Simulation summary

intermetallic HfNbAu₆ in C2/m, #12 / r²SCAN / average QTAIM charge of Hf: 1.94 e / average QTAIM charge of Nb: 1.52 e / average QTAIM charge of Au: -0.58 e
EuCoTeO₆ in P3̄1c, #163 / r²SCAN+U / average QTAIM charge of Eu: 2.21 e / average QTAIM charge of Co: 1.55 e / average QTAIM charge of Te: 3.42 e / average QTAIM charge of O: -1.20 e
strontium copper aluminum telluride SrCuAlTe₃ in P2₁/m, #11 / HSE06 / theoretical band gap: 0.9 eV
cadmium zinc tin arsenide CdZnSn₂As₄ in I4̄, #82 / r²SCAN+rVV10 / C11: 86.5 GPa / C12: 48.0 GPa / C13: 48.3 GPa / C33: 87.4 GPa / C44: 40.4 GPa / C66: 39.8 GPa